Calculated properties

| Compound | Space group | Theory | Bulk modulus B [GPa] |
|---|---|---|---|
| Ca4BiNSe | Cmcm, orthorhombic | r²SCAN+rVV10 | 52 |
| Ru7IrO16 | Immm, orthorhombic | r²SCAN | 265 |